Calculations on hafnium-site niobium adjacent to interstitial oxygen in m-HfO₂ (charge 0, spin 1/2, about C1 symmetry, nucleus: O with 3 Hf at 2.04 to 2.16 Å, 2.55 Å from the atom with the most spin) with DD-PBE0 on HSE06 geometries (remark: this charge is never the stable one) yield an isotropic ¹⁷O hyperfine constant A_iso of -7.24 MHz, an anisotropic ¹⁷O hyperfine coupling constant b (A∥ = a + 2b) of -5.41 MHz, a ¹⁷O CQ of 0.93 MHz and an integrated spin magnetization in the atom's Voronoi volume of 0.029 electrons. Calculations on Hf on Al's site next to a vacancy of Al in theta-Al2O3 (space group C2/m) (charge -1, spin 1/2, on the Al site with 4 O at a mean 1.77 Å and the Al site with 6 O at a mean 1.93 Å, about Cs symmetry, nucleus: O with 2 Al at 1.89 to 1.90 Å, with the most spin) with DD-PBE0 on HSE06 geometries yield an isotropic ¹⁷O hyperfine constant A_iso of -53.6 MHz, an anisotropic ¹⁷O hyperfine coupling constant b (A∥ = a + 2b) of -135 MHz, a ¹⁷O CQ of -15.8 MHz and an integrated spin magnetization in the atom's Voronoi volume of 0.920 electrons. Calculations on zirconium-site cadmium in monoclinic ZrO₂ (charge -1, spin 1/2, about C1 symmetry, nucleus: O with 2 Zr at 1.99 to 2.06 Å and 1 Cd at 2.16 Å, 2.77 Å from the atom with the most spin) with DD-PBE0 on HSE06 geometries (remark: this charge is never the stable one) yield an isotropic ¹⁷O hyperfine constant A_iso of -10.5 MHz, an anisotropic ¹⁷O hyperfine coupling constant b (A∥ = a + 2b) of -6.56 MHz, a ¹⁷O CQ of -1.48 MHz and an integrated spin magnetization in the atom's Voronoi volume of 0.037 electrons. Calculations on oxygen-site fluorine adjacent to zirconium-site lanthanum in ordered Hf₀.₅Zr₀.₅O₂ (space group Pc, No. 7) (polar orthorhombic phase, Hf and Zr in alternate (001) planes, charge +1, spin 1/2, on the O site with 2 Hf and 1 Zr at a mean 2.11 Å, about C1 symmetry, nucleus: O with 2 Zr at 2.03 to 2.18 Å and 1 Hf at 2.14 Å, 4.55 Å from the atom with the most spin) with DD-PBE0 on HSE06 geometries (remark: a lower, rearranged state exists) yield an isotropic ¹⁷O hyperfine constant A_iso of -2.28 MHz, an anisotropic ¹⁷O hyperfine coupling constant b (A∥ = a + 2b) of -3.20 MHz, a ¹⁷O CQ of 1.31 MHz and an integrated spin magnetization in the atom's Voronoi volume of 0.018 electrons.